Simulation summary

HSE06 at r²SCAN's lattice predicts that a H–Te defect pair (H_{i}–Te_{Si}) in diamond cubic silicon in Fd-3m (charge +1, C3v symmetry, local vibrational mode: the highest of 2, mainly a stretch of Si-H) has an ω_harm (64-site cell, 1 k-point) of 1915 cm-1.

r²SCAN+rVV10//rev-vdW-DF2 predicts that N2* → 2 N* on CN-precovered Mo(110) (5.3 CN/nm²) (1.12 nm² cell) (remark: not checked against measurements; the layer rearranges into a higher form than its reference, and a lower one may exist) has a surface reaction energy ΔE, each adsorbate in its own cell of -2.04 eV.